Computed values

PBEsol+DMFT gives the (110) face of wolframite-type FeMoO₄ (thickness t = 3.6 Å) a max. long-lived d moment (PM state) of 3.804 μ_B and a max. instantaneous d moment of 3.844 μ_B.
PBEsol+DMFT gives the (100) face of PdPtScZn (space group #119) (thickness t = 4.1 Å) a max. long-lived d moment (PM state) of 0.009 μ_B, a max. instantaneous d moment of 0.633 μ_B and a quasiparticle mass enhancement factor m*/mb of 1.004.